First-principles data

ordered Sr3Si0.5Ge0.5O (space group Pmn21, No. 31)
functional: DFT-PBEsol
formation enthalpy: -1.44 eV per atom

BaSrCaPbSe4 (space group P2/m, No. 10)
functional: DFT-r2SCAN
formation enthalpy: -1.90 eV per atom

ZrMoTiSe3Te3 (space group Cm)
functional: DFT (LDA)
remark: doubtful: it includes the strain energy of another functional's geometry
formation enthalpy: -0.72 eV per atom

ordered CaMg5Al1.5Ga0.5 (space group C2, No. 5)
functional: DFT (LDA)
remark: doubtful: it includes the strain energy of another functional's geometry
formation enthalpy: -0.08 eV per atom